{"formula": "cadmium telluride", "sg": "F-43m, No. 216", "case": "coherent twin boundary with (111) as the twin plane, rotational twin, p-type, carrier concentration 10×10^20 cm^-3", "xc": "r²SCAN", "dilatation normal to the fault plane [Å]": 0.014}
{"formula": "silicon carbide", "sg": "F-43m, No. 216", "case": "(111) nanotwin three interplanar spacings thick, both interfaces combined", "xc": "r²SCAN", "dilatation normal to the fault plane [Å]": 0.015, "electron potential energy discontinuity at the fault, positive if higher on the cation-face side [eV]": 0.253}
{"formula": "AlN", "sg": "P63mc", "case": "inclusion of four cubically stacked layers on (0001), both faces together", "xc": "r²SCAN", "dilatation normal to the fault plane [Å]": 0.139, "electron potential energy discontinuity at the fault, positive if higher on the cation-face side [eV]": -1.146}
{"formula": "aluminum antimonide", "sg": "F-43m, No. 216", "case": "APB on (110), after lateral sliding from ideal registry, at +3% strain along the plane normal, accounting for work done against the constant tensile load", "xc": "r²SCAN", "dilatation normal to the fault plane [Å]": 0.075}
{"formula": "vanadium", "sg": "Im-3m, No. 229", "case": "coherent twin boundary with (112) as the twin plane, laterally shifted from the ideal geometry, under 2% biaxial tension in the fault plane", "xc": "r²SCAN", "remark": "rough", "dilatation normal to the fault plane [Å]": 0.03}
{"formula": "gallium(III) nitride", "sg": "P63mc, No. 186", "case": "(0001) I1 intrinsic stacking fault, n-type, carrier concentration 2×10²⁰ cm⁻³", "xc": "r²SCAN", "dilatation normal to the fault plane [Å]": 0.005}
{"formula": "scandium", "sg": "P63/mmc, No. 194", "case": "T2 (I3) stacking fault on (0001)", "xc": "r²SCAN", "remark": "rough", "dilatation normal to the fault plane [Å]": 0.10}
{"formula": "the intrinsic stacking fault on (111) in a random fcc Cu0.833Zn0.167 alloy", "case": "without segregation", "xc": "r²SCAN", "remark": "rough", "normal displacement across the fault (positive for expansion) [Å]": 0.01}
{"formula": "InP", "sg": "F-43m", "case": "antiphase boundary on (110), after sliding sideways from the ideal structure, with 2×10²⁰ free electrons per cm³", "xc": "r²SCAN", "dilatation normal to the fault plane [Å]": -0.004}
{"formula": "(110) generalized stacking fault at u = 0.5b (b = 1/2[1-11]) in a bcc Mo0.75Nb0.25 random solid solution", "case": "without solute segregation", "xc": "r²SCAN", "remark": "rough", "normal displacement across the fault (positive for expansion) [Å]": 0.19}
{"formula": "intrinsic fault in the (111) stacking of a random fcc Cu0.917Ti0.083 alloy", "case": "without solute segregation", "xc": "r²SCAN", "remark": "this method probably overstates the magnetism; rough", "normal displacement across the fault (positive for expansion) [Å]": 0.00}
{"formula": "scandium trialuminide", "sg": "Pm-3m, No. 221", "case": "complex stacking fault lying in the (111) plane, displacement vector 1/6[11-2]", "xc": "r²SCAN", "remark": "rough", "dilatation normal to the fault plane [Å]": 0.20}
{"formula": "AlAs", "sg": "F-43m", "case": "intrinsic stacking fault on (111), under 3% compressive strain along the plane's normal, counting the work against that constant stress", "xc": "r²SCAN", "dilatation normal to the fault plane [Å]": 0.03, "electron potential energy discontinuity at the fault, positive if higher on the cation-face side [eV]": 0.068}
{"formula": "germanium", "sg": "Fd-3m, No. 227", "case": "intrinsic stacking fault (ISF) on (111), using a short periodic cell", "xc": "r²SCAN", "dilatation normal to the fault plane [Å]": 0.035}
{"formula": "ruthenium metal", "sg": "Fm-3m, No. 225", "case": "coherent twin boundary with (111) as the twin plane, 2% in-plane biaxial compression", "xc": "r²SCAN", "remark": "rough", "dilatation normal to the fault plane [Å]": -0.04}
{"formula": "CdS", "sg": "P63mc", "case": "I2 stacking fault on (0001), under 3% tensile strain along the plane's normal, counting the work against that constant stress", "xc": "r²SCAN", "dilatation normal to the fault plane [Å]": 0.01, "electron potential energy discontinuity at the fault, positive if higher on the cation-face side [eV]": -0.058}